| compound | symmetry | case | theory | remark | result |
|---|---|---|---|---|---|
| Pt2Al3 | P-3m1 | Al_i center, in an open site, not as a dumbbell, lowest such form found | r2SCAN + dilute-defect thermodynamics with r2SCAN vibrations | not checked against measurements | log10 of the equilibrium concentration per lattice site at 400 °C (stoichiometric crystal) -10.6; log10 of the equilibrium concentration per lattice site at 400 °C (0.2 at.% excess Al) -6.3; log10 of the equilibrium concentration per lattice site at 400 °C (0.2 at.% excess Pt) -16.1 |
| Al3Y | P63/mmc | Vac_Y center | RPBE + dilute-defect thermodynamics with r2SCAN vibrations | the same calculation in r2SCAN missed its lab check on diffusion in compounds | log10 of the equilibrium concentration per lattice site at 400 °C (stoichiometric crystal) -12.2; log10 of the equilibrium concentration per lattice site at 400 °C (0.2 at.% excess Al) -6.5; log10 of the equilibrium concentration per lattice site at 400 °C (0.2 at.% excess Y) -22.7 |
| Al4Ca | I4/mmm | Ca_Al center, site of multiplicity 4 and symmetry -4m2 | RPBE + dilute-defect thermodynamics with r2SCAN vibrations | not checked against measurements | log10 of the equilibrium concentration per lattice site at 400 °C (stoichiometric crystal) -16.3; log10 of the equilibrium concentration per lattice site at 400 °C (0.2 at.% excess Al) -19.2; log10 of the equilibrium concentration per lattice site at 400 °C (0.2 at.% excess Ca) -3.1 |
| Al3Zr (zirconium trialuminide) | I4/mmm | Zr substituting for Al and paired with an Al self-interstitial, lowest such form found, D023 structure | PBEsol + dilute-defect thermodynamics with r2SCAN vibrations | not checked against measurements | log10 of the equilibrium concentration per lattice site at 400 °C (stoichiometric crystal) -26.3; log10 of the equilibrium concentration per lattice site at 400 °C (0.2 at.% excess Al) -33.9; log10 of the equilibrium concentration per lattice site at 400 °C (0.2 at.% excess Zr) -19.6 |
| Al2Sc | Fd-3m | Al_Sc center | PBEsol + dilute-defect thermodynamics with r2SCAN vibrations | not checked against measurements | log10 of the equilibrium concentration per lattice site at 400 °C (stoichiometric crystal) -9.6; log10 of the equilibrium concentration per lattice site at 400 °C (0.2 at.% excess Al) -2.7; log10 of the equilibrium concentration per lattice site at 400 °C (0.2 at.% excess Sc) -16.5 |
| TiSi2 (titanium disilicide) | Fddd | Vac_Si center, with a the shortest axis and c the longest | r2SCAN + dilute-defect thermodynamics with r2SCAN vibrations | this method missed its lab check on diffusion in compounds | log10 of the equilibrium concentration per lattice site at 400 °C (stoichiometric crystal) -16.8; log10 of the equilibrium concentration per lattice site at 400 °C (0.2 at.% excess Si) -22.8; log10 of the equilibrium concentration per lattice site at 400 °C (0.2 at.% excess Ti) -12.3 |
| Al2Lu | Fd-3m | Vac_Al center | RPBE + dilute-defect thermodynamics with r2SCAN vibrations | the same calculation in r2SCAN missed its lab check on diffusion in compounds | log10 of the equilibrium concentration per lattice site at 400 °C (stoichiometric crystal) -10.1; log10 of the equilibrium concentration per lattice site at 400 °C (0.2 at.% excess Al) -12.5; log10 of the equilibrium concentration per lattice site at 400 °C (0.2 at.% excess Lu) -7.8 |
| W5Si3 (pentatungsten trisilicide) | I4/mcm | Vac_Si center, site of multiplicity 4 and symmetry 422 | PBEsol + dilute-defect thermodynamics with r2SCAN vibrations | the same calculation in r2SCAN missed its lab check on diffusion in compounds | log10 of the equilibrium concentration per lattice site at 400 °C (stoichiometric crystal) -8.1; log10 of the equilibrium concentration per lattice site at 400 °C (0.2 at.% excess Si) -11.8; log10 of the equilibrium concentration per lattice site at 400 °C (0.2 at.% excess W) -6.3 |
| Al3Nb (niobium trialuminide) | I4/mmm | Vac_Al center, site of multiplicity 4 and symmetry -4m2, D022 structure | RPBE + dilute-defect thermodynamics with r2SCAN vibrations | the same calculation in r2SCAN missed its lab check on diffusion in compounds | log10 of the equilibrium concentration per lattice site at 400 °C (stoichiometric crystal) -15.6; log10 of the equilibrium concentration per lattice site at 400 °C (0.2 at.% excess Al) -18.6; log10 of the equilibrium concentration per lattice site at 400 °C (0.2 at.% excess Nb) -13.3 |
| HfAl | Cmcm | interstitial Al, in an open site, not as a dumbbell, lowest such form found | PBEsol + dilute-defect thermodynamics with r2SCAN vibrations | not checked against measurements | log10 of the equilibrium concentration per lattice site at 400 °C (stoichiometric crystal) -21.9; log10 of the equilibrium concentration per lattice site at 400 °C (0.2 at.% excess Al) -19.1; log10 of the equilibrium concentration per lattice site at 400 °C (0.2 at.% excess Hf) -24.8 |
| OsSi (osmium monosilicide) | Pm-3m | Vac_Si center | PBEsol + dilute-defect thermodynamics with r2SCAN vibrations | the same calculation in r2SCAN missed its lab check on diffusion in compounds; uses lower magnetic states in which it wasn't relaxed | log10 of the equilibrium concentration per lattice site at 400 °C (stoichiometric crystal) -8.8; log10 of the equilibrium concentration per lattice site at 400 °C (0.2 at.% excess Os) -2.4; log10 of the equilibrium concentration per lattice site at 400 °C (0.2 at.% excess Si) -15.1 |
| CuAl | C2/m | Cu vacancy, site of multiplicity 2 and symmetry 2/m, cell with β = 125° | PBEsol + dilute-defect thermodynamics with r2SCAN vibrations | the same calculation in r2SCAN missed its lab check on diffusion in compounds | log10 of the equilibrium concentration per lattice site at 400 °C (stoichiometric crystal) -5.7; log10 of the equilibrium concentration per lattice site at 400 °C (0.2 at.% excess Al) -5.1; log10 of the equilibrium concentration per lattice site at 400 °C (0.2 at.% excess Cu) -6.2 |
| ScSi (scandium monosilicide) | Cmcm | Si_i center, in an open site, not as a dumbbell, lowest such form found | RPBE + dilute-defect thermodynamics with r2SCAN vibrations | not checked against measurements | log10 of the equilibrium concentration per lattice site at 400 °C (stoichiometric crystal) -21.2; log10 of the equilibrium concentration per lattice site at 400 °C (0.2 at.% excess Sc) -32.6; log10 of the equilibrium concentration per lattice site at 400 °C (0.2 at.% excess Si) -13.6 |
| ZrSi2 (zirconium disilicide) | Cmcm | Vac_Si center, site of multiplicity 4 and symmetry m2m, lowest such form found | RPBE + dilute-defect thermodynamics with r2SCAN vibrations | the same calculation in r2SCAN missed its lab check on diffusion in compounds | log10 of the equilibrium concentration per lattice site at 400 °C (stoichiometric crystal) -7.4; log10 of the equilibrium concentration per lattice site at 400 °C (0.2 at.% excess Si) -9.9; log10 of the equilibrium concentration per lattice site at 400 °C (0.2 at.% excess Zr) -2.2 |
| Al2Ti | Cmmm | Ti_Al center, site of multiplicity 2 and symmetry mmm, lowest such form found, with the a axis shorter than b | RPBE + dilute-defect thermodynamics with r2SCAN vibrations | not checked against measurements | log10 of the equilibrium concentration per lattice site at 400 °C (stoichiometric crystal) -7.8; log10 of the equilibrium concentration per lattice site at 400 °C (0.2 at.% excess Al) -12.9; log10 of the equilibrium concentration per lattice site at 400 °C (0.2 at.% excess Ti) -2.7 |
| Ni2Si (dinickel silicide) | Pnma | Ni_i center, Ni-Ni dumbbell on Ni's site, oriented about ⟨001⟩ | PBEsol + dilute-defect thermodynamics with r2SCAN vibrations | not checked against measurements | log10 of the equilibrium concentration per lattice site at 400 °C (stoichiometric crystal) -21.9; log10 of the equilibrium concentration per lattice site at 400 °C (0.2 at.% excess Ni) -20.3; log10 of the equilibrium concentration per lattice site at 400 °C (0.2 at.% excess Si) -26.3 |
| CaSi2 | R-3m | interstitial Ca, in an open site, not as a dumbbell, lowest such form found | RPBE + dilute-defect thermodynamics with r2SCAN vibrations | not checked against measurements | log10 of the equilibrium concentration per lattice site at 400 °C (stoichiometric crystal) -27.1; log10 of the equilibrium concentration per lattice site at 400 °C (0.2 at.% excess Ca) -20.8; log10 of the equilibrium concentration per lattice site at 400 °C (0.2 at.% excess Si) -30.2 |
| Zr4Al3 | P6/mmm | Al_Zr center, site of multiplicity 2 and symmetry 6mm | PBEsol + dilute-defect thermodynamics with r2SCAN vibrations | not checked against measurements | log10 of the equilibrium concentration per lattice site at 400 °C (stoichiometric crystal) -10.6; log10 of the equilibrium concentration per lattice site at 400 °C (0.2 at.% excess Al) -3.6; log10 of the equilibrium concentration per lattice site at 400 °C (0.2 at.% excess Zr) -17.5 |
| AuAl2 (purple gold) | Fm-3m | Al_Au center | PBEsol + dilute-defect thermodynamics with r2SCAN vibrations | not checked against measurements | log10 of the equilibrium concentration per lattice site at 400 °C (stoichiometric crystal) -9.4; log10 of the equilibrium concentration per lattice site at 400 °C (0.2 at.% excess Al) -2.7; log10 of the equilibrium concentration per lattice site at 400 °C (0.2 at.% excess Au) -16.3 |
| Al5W | P6322 | Al_i center, Al-Al dumbbell on Al's site, lowest such form found | r2SCAN + dilute-defect thermodynamics with r2SCAN vibrations | not checked against measurements | log10 of the equilibrium concentration per lattice site at 400 °C (stoichiometric crystal) -32.3; log10 of the equilibrium concentration per lattice site at 400 °C (0.2 at.% excess Al) -30.9; log10 of the equilibrium concentration per lattice site at 400 °C (0.2 at.% excess W) -33.9 |
| Al5Mo | R-3c | Mo on Al's site, site of multiplicity 12 and symmetry 3. | r2SCAN + dilute-defect thermodynamics with r2SCAN vibrations | not checked against measurements | log10 of the equilibrium concentration per lattice site at 400 °C (stoichiometric crystal) -16.3; log10 of the equilibrium concentration per lattice site at 400 °C (0.2 at.% excess Al) -20.8; log10 of the equilibrium concentration per lattice site at 400 °C (0.2 at.% excess Mo) -2.9 |
| Pt2Si (diplatinum silicide) | I4/mmm | Pt_i center, in an open site, not as a dumbbell, lowest such form found | r2SCAN + dilute-defect thermodynamics with r2SCAN vibrations | not checked against measurements | log10 of the equilibrium concentration per lattice site at 400 °C (stoichiometric crystal) -18.8; log10 of the equilibrium concentration per lattice site at 400 °C (0.2 at.% excess Pt) -15.4; log10 of the equilibrium concentration per lattice site at 400 °C (0.2 at.% excess Si) -24.8 |
| ZrAl | Cmcm | Zr vacancy | PBEsol + dilute-defect thermodynamics with r2SCAN vibrations | the same calculation in r2SCAN missed its lab check on diffusion in compounds | log10 of the equilibrium concentration per lattice site at 400 °C (stoichiometric crystal) -21.2; log10 of the equilibrium concentration per lattice site at 400 °C (0.2 at.% excess Al) -18.3; log10 of the equilibrium concentration per lattice site at 400 °C (0.2 at.% excess Zr) -24.1 |
| Ti5Si3 | P63/mcm | Si on Ti's site, site of multiplicity 6 and symmetry m2m | RPBE + dilute-defect thermodynamics with r2SCAN vibrations | not checked against measurements | log10 of the equilibrium concentration per lattice site at 400 °C (stoichiometric crystal) -28.3; log10 of the equilibrium concentration per lattice site at 400 °C (0.2 at.% excess Si) -15.2; log10 of the equilibrium concentration per lattice site at 400 °C (0.2 at.% excess Ti) -36.4 |